Simulation summary

Formula, Space group, System, Method, Outward shift δz of outer Si atoms with respect to mid-slab [Å]
Ti5Si4(1 0 0) surface, P41212, "Si-terminated, with half a layer of Ti and Ti2Si beneath", DFT (r2SCAN), 0.05